Calculations on PtPd3Ni4 (#8) (nonmagnetic calculation) with r2SCAN (remark: doubtful: it includes the strain energy of another functional's geometry) yield an energy relative to the ferromagnetic start of 209.8 meV per Ni atom. Calculations on InNi4 (#71) (nonmagnetic calculation) with mBEEF (remark: doubtful: it includes the strain energy of another functional's geometry) yield an energy relative to the ferromagnetic start of 56.64 meV per Ni atom. Calculations on Na3NiO2 (#136) (nonmagnetic calculation) with mBEEF (remark: doubtful: it includes the strain energy of another functional's geometry) yield an energy relative to the ferromagnetic start of 707.1 meV per Ni atom. Calculations on hexagonal CsNiF3 (P63/mmc) (no spin) with PBEsol+U (remark: doubtful: it includes the strain energy of another functional's geometry) yield an energy relative to the ferromagnetic start of 2740 meV per Ni atom.